Simulation summary

InHgCsCl₆ in P312 was studied in GGA-PBEsol, where its E_f equals -1.24 eV/atom.